Computed values

Compound  Case  Functional  Remark  Result
a-Al₂O₃ with a surface OH coverage of 7.2 per nm²  reaction O-[C3H9Si]* + AlMe2(OiPr) → O-AlMe(OiPr)* + [C3H9Si]Me (AlMe2(OiPr) = isopropoxodimethylaluminium) at a full inhibitor layer of (dimethylamino)trimethylsilane (bound by SiMe3(NMe2) + H* → SiC3H9* + C2H7N; 2.7 per nm²), cell footprint 1.11 nm², gas pressure set to 10 Pa  transition-state theory on r2SCAN+rVV10  not checked against measurements; one patch of a glass that a learned potential made; the slab has a lower form; with estimated vibrations  log₁₀ of the net reaction rate per surface site (s⁻¹) at 150 °C, side reactions ignored -8.7; log₁₀ of the net reaction rate per surface site (s⁻¹) at 250 °C, side reactions ignored -8.2; log₁₀ of the net reaction rate per surface site (s⁻¹) at 350 °C, side reactions ignored -7.8
bare Ru(0001)  reaction HfCpCl3 → C5H4Cl3Hf* + H* (by C-H scission; HfCpCl3 = trichloro(cyclopentadienyl)hafnium) at a full inhibitor layer of (dimethylamino)trimethylsilane (bound by SiMe3(NMe2) → SiC5H14N* + ½ H2; 1.9 per nm²), 1.57 nm² cell, gas at 10 Pa  transition-state theory on rev-vdW-DF2//r2SCAN+rVV10  not checked against measurements; from a constrained structure, not a true saddle; the inhibitors move aside, over an unknown barrier; the top may be a constrained point on the way into the layer; with estimated vibrations  log₁₀ of the net reaction rate per surface site (s⁻¹) at 150 °C, side reactions ignored -8.2; log₁₀ of the net reaction rate per surface site (s⁻¹) at 250 °C, side reactions ignored -7.0; log₁₀ of the net reaction rate per surface site (s⁻¹) at 350 °C, side reactions ignored -6.2
a-TiO₂ with a surface OH coverage of 4.1 per nm²  reaction O-H* + Hf(NMe2)4 → O-Hf(NMe2)3* + HNMe2 (Hf(NMe2)4 = tetrakis(dimethylamido)hafnium) at a full inhibitor layer of acetic acid (bound by AcOH + OH* → C2H3O2* + H2O; 4.1 per nm²), less one molecule per cell,, cell footprint 1.46 nm², gas pressure set to 10 Pa  transition-state theory on optB88-vdW//r2SCAN+rVV10  not checked against measurements; from a constrained structure, not a true saddle; one patch of a glass that a learned potential made; with estimated vibrations  log₁₀ of the net reaction rate per surface site (s⁻¹) at 150 °C, side reactions ignored 4.1; log₁₀ of the net reaction rate per surface site (s⁻¹) at 250 °C, side reactions ignored 4.1; log₁₀ of the net reaction rate per surface site (s⁻¹) at 350 °C, side reactions ignored 4.0
amorphous SiO2 with 4.1 OH per nm²  reaction [C2H2N3]* + HfCp(NMe2)3 → NMe2* + [C2H2N3]Hf(C5H5)(NMe2)2 (HfCp(NMe2)3 = (cyclopentadienyl)tris(dimethylamido)hafnium) at a full inhibitor layer of 1,2,4-triazole (bound by triazole + OH* → C2H2N3* + H2O; 3.4 per nm²), less one molecule per cell,, 1.45 nm² cell, gas at 10 Pa  transition-state theory on rev-vdW-DF2//r2SCAN+rVV10  not checked against measurements; a higher saddle may lie on the way; an unconfirmed saddle; one patch of a glass that a learned potential made; the by-product is still bonded; the slab has a lower form; with estimated vibrations  log₁₀ of the net reaction rate per surface site (s⁻¹) at 150 °C, side reactions ignored -3.0; log₁₀ of the net reaction rate per surface site (s⁻¹) at 250 °C, side reactions ignored -3.2; log₁₀ of the net reaction rate per surface site (s⁻¹) at 350 °C, side reactions ignored -3.3
a-Ta₂O₅ with a surface OH coverage of 4.7 per nm²  reaction O-H* + Ru(C6H6)(chd) → O-Ru(C6H6)(chd·H)* (Ru(C6H6)(chd) = (benzene)(1,3-cyclohexadiene)ruthenium), cell footprint 1.27 nm², gas pressure set to 10 Pa  transition-state theory on optB88-vdW//r2SCAN+rVV10  r2SCAN+rVV10 missed its lab check on sticking probabilities; a lower path may exist; one patch of a glass that a learned potential made; the path runs on past a lower product; the product can fall back, so it assumes a further step that takes 1 s; the slab has a lower form  log₁₀ of the net reaction rate per surface site (s⁻¹) at 150 °C, side reactions ignored -6.0; log₁₀ of the net reaction rate per surface site (s⁻¹) at 250 °C, side reactions ignored -6.7; log₁₀ of the net reaction rate per surface site (s⁻¹) at 350 °C, side reactions ignored -8.0; log₁₀ of the net reaction rate per surface site (s⁻¹) at 450 °C, side reactions ignored -9.0
pristine Co(0001)  reaction Hf(NMe2)4 → C8H23HfN4* + H* (by C-H scission; Hf(NMe2)4 = tetrakis(dimethylamido)hafnium) at a full inhibitor layer of ethanol (bound by EtOH → C2H5O* + ½ H2; 5.4 per nm²), less one molecule per cell,, cell footprint 1.47 nm², gas pressure set to 10 Pa  transition-state theory on rev-vdW-DF2//r2SCAN+rVV10  not checked against measurements; assumes that the H is carried off; the reference layer relaxed to a lower form; with estimated vibrations  log₁₀ of the net reaction rate per surface site (s⁻¹) at 150 °C, side reactions ignored -15.7; log₁₀ of the net reaction rate per surface site (s⁻¹) at 250 °C, side reactions ignored -13.7; log₁₀ of the net reaction rate per surface site (s⁻¹) at 350 °C, side reactions ignored -12.3
bare Cu(111)  reaction Hf(NMe2)4 → Hf(NMe2)3* + NMe2* (Hf(NMe2)4 = tetrakis(dimethylamido)hafnium) at a full inhibitor layer of 1-hexyne (bound by BuCCH → C6H9* + ½ H2; 6.1 per nm²), less one molecule per cell,, 1.48 nm² cell, gas at 10 Pa  transition-state theory on optB88-vdW//r2SCAN+rVV10  not checked against measurements; a surface atom is drawn up, over an unknown barrier; from a constrained structure, not a true saddle; its electronic state is in doubt; the final products' energy is unknown; the inhibitors move aside, over an unknown barrier; with estimated vibrations  log₁₀ of the net reaction rate per surface site (s⁻¹) at 150 °C, side reactions ignored -43.8; log₁₀ of the net reaction rate per surface site (s⁻¹) at 250 °C, side reactions ignored -36.5; log₁₀ of the net reaction rate per surface site (s⁻¹) at 350 °C, side reactions ignored -31.5
a-HfO₂ with a surface OH coverage of 6.7 per nm²  reaction O-H* + Hf(MeCp)2Me(OMe) → O-Hf(MeCp)2(OMe)* + CH4 (Hf(MeCp)2Me(OMe) = methoxo(methyl)bis(methylcyclopentadienyl)hafnium) at a full inhibitor layer of acetylacetone (enol) (bound by Hacac + OH* → C5H7O2* + H2O; 3.3 per nm²), less one molecule per cell,, cell footprint 1.19 nm², gas pressure set to 10 Pa  transition-state theory on optB88-vdW//r2SCAN+rVV10  not checked against measurements; an unconfirmed saddle; one patch of a glass that a learned potential made; the separated products may be too high; with estimated vibrations  log₁₀ of the net reaction rate per surface site (s⁻¹) at 150 °C, side reactions ignored -13.8; log₁₀ of the net reaction rate per surface site (s⁻¹) at 250 °C, side reactions ignored -12.1; log₁₀ of the net reaction rate per surface site (s⁻¹) at 350 °C, side reactions ignored -10.9
pristine Mo(110)  reaction Si(nBu)(OH)3 → Si(nBu)(OH)2* + OH* (Si(nBu)(OH)3 = butyltrihydroxysilane), cell footprint 1.12 nm², gas pressure set to 10 Pa  transition-state theory on rev-vdW-DF2//r2SCAN+rVV10  this method missed its lab check on sticking probabilities; the product can fall back, so it assumes a further step that takes 1 s  log₁₀ of the net reaction rate per surface site (s⁻¹) at 150 °C, side reactions ignored 4.3; log₁₀ of the net reaction rate per surface site (s⁻¹) at 250 °C, side reactions ignored 4.3; log₁₀ of the net reaction rate per surface site (s⁻¹) at 350 °C, side reactions ignored 2.6; log₁₀ of the net reaction rate per surface site (s⁻¹) at 450 °C, side reactions ignored 0.1
hydroxylated m-ZrO₂(-111) with 4.5 bridging OH/nm²  reaction O-H* + Hf(NMe2)4 → O-Hf(NMe2)3* + HNMe2 (Hf(NMe2)4 = tetrakis(dimethylamido)hafnium) at a full inhibitor layer of butanethiol (bound by BuSH + OH* → C4H9S* + H2O; 3.0 per nm²), cell footprint 1.33 nm², gas pressure set to 10 Pa  transition-state theory on r2SCAN+rVV10  not checked against measurements; with estimated vibrations  log₁₀ of the net reaction rate per surface site (s⁻¹) at 150 °C, side reactions ignored -11.8; log₁₀ of the net reaction rate per surface site (s⁻¹) at 250 °C, side reactions ignored -11.2; log₁₀ of the net reaction rate per surface site (s⁻¹) at 350 °C, side reactions ignored -10.7
clean TiN(100)  reaction MoOF4 → MoOF3* + F* at a full inhibitor layer of aniline (bound by aniline → C6H6N* + ½ H2; 4.5 per nm²), less one molecule per cell,, cell footprint 1.78 nm², gas pressure set to 10 Pa  transition-state theory on r2SCAN+rVV10  not checked against measurements; from a constrained structure, not a true saddle; with estimated vibrations  log₁₀ of the net reaction rate per surface site (s⁻¹) at 250 °C, side reactions ignored 4.2; log₁₀ of the net reaction rate per surface site (s⁻¹) at 400 °C, side reactions ignored 4.2; log₁₀ of the net reaction rate per surface site (s⁻¹) at 550 °C, side reactions ignored 4.1
non-crystalline Si₃N₄ with 4.3 surface NH₂ and 4.3 surface NH per square nanometer  reaction N-H* + MoCl5 → N-MoCl4* + HCl at a full inhibitor layer of octylphosphonic acid (bound by OctPO3H2 + NH2* → PC8H18O3* + NH3; 4.3 per nm²), less one molecule per cell,, cell footprint 1.16 nm², gas pressure set to 10 Pa  transition-state theory on HSE06-D3(BJ)//r2SCAN+rVV10  not checked against measurements; a higher saddle may lie on the way; from a constrained structure, not a true saddle; its edge-sharing tetrahedra may be unusually reactive; one patch of a glass that a learned potential made; the reference layer relaxed to a lower form; the slab has a lower form; with estimated vibrations  log₁₀ of the net reaction rate per surface site (s⁻¹) at 250 °C, side reactions ignored -29.6; log₁₀ of the net reaction rate per surface site (s⁻¹) at 400 °C, side reactions ignored -23.5; log₁₀ of the net reaction rate per surface site (s⁻¹) at 550 °C, side reactions ignored -19.6
Cu₂O(100) with 5.6 bridging OH/nm² (model of native copper oxide)  reaction Ru(EtCp)2 → C14H17Ru* + H* (by C-H scission; Ru(EtCp)2 = bis(ethylcyclopentadienyl)ruthenium) at a full inhibitor layer of butylphosphonic acid (bound by BuPO3H2 + OH* → PC4H10O3* + H2O; 5.6 per nm²), less one molecule per cell,, cell footprint 1.43 nm², gas pressure set to 10 Pa  transition-state theory on r2SCAN+rVV10  not checked against measurements; a surface atom is drawn up, over an unknown barrier; from a constrained structure, not a true saddle; the final products' energy is unknown; the reference layer relaxed to a lower form; with estimated vibrations  log₁₀ of the net reaction rate per surface site (s⁻¹) at 150 °C, side reactions ignored -32.4; log₁₀ of the net reaction rate per surface site (s⁻¹) at 250 °C, side reactions ignored -26.3; log₁₀ of the net reaction rate per surface site (s⁻¹) at 350 °C, side reactions ignored -22.1
pristine W(110)  reaction SiMe2(nOct)(NMe2) → C12H28NSi* + H* (by C-H scission; SiMe2(nOct)(NMe2) = (dimethylamino)dimethyl(octyl)silane), cell footprint 1.48 nm², gas pressure set to 10 Pa  transition-state theory on optB88-vdW//r2SCAN+rVV10  r2SCAN+rVV10 missed its lab check on sticking probabilities; crowded by its periodic images  log₁₀ of the net reaction rate per surface site (s⁻¹) at 150 °C, side reactions ignored 4.2; log₁₀ of the net reaction rate per surface site (s⁻¹) at 250 °C, side reactions ignored 4.2; log₁₀ of the net reaction rate per surface site (s⁻¹) at 350 °C, side reactions ignored 4.2; log₁₀ of the net reaction rate per surface site (s⁻¹) at 450 °C, side reactions ignored 4.1
AlN(0001) with θ(NH₂) = 0.75 and θ(NH₃) = 0.25 per top-layer Al atom  reaction N-H* + hexyne → N-(hexyne·H)* (hexyne = 3-hexyne), cell footprint 1.00 nm², gas pressure set to 10 Pa  transition-state theory on ωB97M-V//r2SCAN+rVV10  r2SCAN+rVV10 missed its lab check on sticking probabilities; a higher saddle may lie on the way; a lower path may exist; the polar slab has an unscreened field; the product can fall back, so it assumes a further step that takes 1 s  log₁₀ of the net reaction rate per surface site (s⁻¹) at 150 °C, side reactions ignored -20.9; log₁₀ of the net reaction rate per surface site (s⁻¹) at 250 °C, side reactions ignored -17.1; log₁₀ of the net reaction rate per surface site (s⁻¹) at 350 °C, side reactions ignored -14.6; log₁₀ of the net reaction rate per surface site (s⁻¹) at 450 °C, side reactions ignored -13.0
pristine Pt(111)  reaction MoF6 → MoF5* + F*, cell footprint 1.07 nm², gas pressure set to 10 Pa  transition-state theory on r2SCAN+rVV10  this method missed its lab check on sticking probabilities; a higher saddle may lie on the way; a structure isn't fully relaxed; its electronic state is in doubt; the product can fall back, so it assumes a further step that takes 1 s  log₁₀ of the net reaction rate per surface site (s⁻¹) at 150 °C, side reactions ignored -12.7; log₁₀ of the net reaction rate per surface site (s⁻¹) at 250 °C, side reactions ignored -12.4; log₁₀ of the net reaction rate per surface site (s⁻¹) at 350 °C, side reactions ignored -12.1; log₁₀ of the net reaction rate per surface site (s⁻¹) at 450 °C, side reactions ignored -11.9